r2SCAN+U predicts that UCaRbBr₆ (space group P-31c, no. 163) has an average net Bader charge per Rb atom of 0.88 e, an average net Bader charge per Ca atom of 1.57 e, an average net Bader charge per U atom of 2.03 e and an average net Bader charge per Br atom of -0.75 e.
DFT-r2SCAN gives the 121Sb Mössbauer spectrum of Pt5GeSb (space group P4/mmm) a δ(Sb) relative to InSb of 2.92 mm/s, a Sb Mössbauer quadrupole coupling constant e²qQ of 1.23 mm/s, an EFG V_zz (Sb) of -2.81 ×10²¹ V/m² and an asymmetry parameter of the electric field gradient at Sb of 0.00.
DFT-r2SCAN gives SnIn₇ (space group Fm-3m, no. 225) a reflectance at a wavelength of 450 nm of 89 %, a reflectance at a wavelength of 550 nm of 89 %, a reflectance at a wavelength of 633 nm of 89 % and a reflectance at a wavelength of 650 nm of 89 %.
r2SCAN+U predicts that NpCoSr₂O₆ (space group P2₁/c, no. 14) has a net spin moment of 0.4 Bohr magnetons per atom.
DFT-r2SCAN gives γ-brass Zn₁₁Co₂ a minimum Co–Zn interatomic distance of 2.49 angstrom and a shortest Zn–Zn distance of 2.56 angstrom.
DFT-r2SCAN predicts that RuTbSr₂O₆ (space group P2₁/c, no. 14) has an incompressibility of 150 GPa.
r2SCAN+rVV10 gives CaTlNaCl₄ (space group Imma, no. 74) a m_e* of 1.70 mₑ.
r2SCAN+rVV10 shifted to the HSE06 gap gives CaTl₂GeCl₆ (space group R-3, no. 148) a RI at 589 nm (polarization ⊥ c) of 2.06 and a refractive index for 589 nm light polarised parallel to the c-axis of 2.02.
DFT-r2SCAN gives YP₅O₁₄ (space group C2/c, no. 15) an elastic stiffness constant C44 of 38.1 GPa, an elastic stiffness constant C55 of 43.4 GPa, an elastic stiffness constant C66 of 44.2 GPa, an elastic stiffness constant C15 of 18.0 GPa, an elastic stiffness constant C25 of -3.1 GPa and an elastic stiffness constant C35 of 14.4 GPa.
DFT-r2SCAN predicts that Y₆SiAs₂Se₃ (space group C2/m, no. 12) has a bare conduction-electron plasma energy E_p of 4.12 eV, a minimum unscreened ħω_p over polarizations of 3.93 eV, a lowest volume plasmon energy E_p of 16.56 eV, a solar absorptivity of the opaque material of 62 %, a T_vis of a 10 nm film of 55 % and a bandwidth of hyperbolic dispersion of 0.00 eV.
r2SCAN shifted to the HSE06 gap predicts that PuRb₂O₄ (space group I4/mmm, no. 139) has a static refractive index n(0) of 1.92, a high-frequency relative permittivity of 3.69, a n at 589 nm of 1.98, a long-wavelength Δn of 0.002, a Δn(589 nm) of 0.036 and an optical absorption edge at 1 μm⁻¹ (direct transitions only) of 3.74 eV.
r2SCAN shifted to the HSE06 gap gives CuTh₂P₃O₁₂ (space group C2/c, no. 15) a refractive index at 589 nm at 11° to the c axis of 1.75, a refractive index for 589 nm light polarised parallel to the b-axis of 1.76 and a refractive index at 589 nm in a direction 31° from the a axis of 1.77.
DFT-r2SCAN gives Ca2CuAg3 (space group Fmmm) a Re ε_r at 633 nm wavelength of -8.5 and an ε_2 at 633 nm of 10.
r2SCAN+rVV10 gives cubic SnRb₂I₆ a formation energy of -1.0 eV/atom.
DFT-r2SCAN gives CuInGa (space group P4/nmm) a Ga 4s orbital occupancy per atom of 1.2, an occupied Ga 4s band centre relative to E_F of -6.16 eV, a Ga 4p orbital occupancy per atom of 2.1 and an occupied Ga 4p band centre relative to E_F of -3.48 eV.
DFT-r2SCAN predicts that ThCuBaS₄ (space group P2₁/m, no. 11) has a DOS at E_F with SOC of 0.10 per eV per atom.
DFT-r2SCAN gives the 121Sb Mössbauer spectrum of LiGeSbO5 (space group C2/c) a δ(Sb) relative to InSb of 8.80 mm/s, a Sb Mössbauer quadrupole coupling constant e²qQ of -1.56 mm/s, an EFG V_zz (Sb) of 3.55 ×10²¹ V/m² and an asymmetry parameter of the electric field gradient at Sb of 0.95.
DFT-r2SCAN predicts that Ba3Sc2TaO9 (space group P-3m1) has an elastic stiffness constant C11 of 253 GPa, an elastic stiffness constant C12 of 90.8 GPa, an elastic stiffness constant C13 of 97.0 GPa, an elastic stiffness constant C33 of 260 GPa, an elastic stiffness constant C44 of 92.0 GPa and an elastic stiffness constant C14 of -4.7 GPa.
r2SCAN+U+rVV10 gives VSn₂KF₈ (space group P-1, no. 2) a computed energy gap of 1.9 eV.
r2SCAN+rVV10 predicts that AlGaMgTe₄ (space group I-4, no. 82) has a dE_g/dP of -84.4 meV/GPa, a computed hydrostatic deformation potential of the gap (dE_g/dlnV) of 2.69 eV, a computed change in the smallest direct energy gap per unit volumetric strain of -2.18 eV and a B of 31.9 GPa.
r2SCAN+rVV10 gives CsK2InAs2 (space group Ibam) a volume per atom of 36 A^3/atom.
DFT-r2SCAN predicts that IrMg₃Ba (space group Pm-3m, no. 221) has a perceptual lightness L* of 71, an a* coordinate in CIELAB color space of -2, a CIELAB b* of -7 and a C* (CIELAB color) of 8.
DFT-r2SCAN gives Sc2PtSi2 (space group C2/m) an elastic stiffness constant C44 of 63.0 GPa, an elastic stiffness constant C55 of 72.4 GPa, an elastic stiffness constant C66 of 67.7 GPa, an elastic stiffness constant C15 of 6.1 GPa, an elastic stiffness constant C25 of 11.8 GPa and an elastic stiffness constant C35 of 14.1 GPa.
DFT-r2SCAN gives ScNb2Fe9 (space group R-3m) (remark: metallic, and in good metals electrons carry most of the heat) a bulk modulus divided by modulus of rigidity of 1.75, a compressional wave velocity of 6.12 km s⁻¹, a transverse elastic wave velocity v_t of 3.48 km s⁻¹, an average elastic wave velocity v_m of 3.87 km s⁻¹, a θ_D of 483 K and a minimum phonon thermal conductivity of 1.3 W/(m K).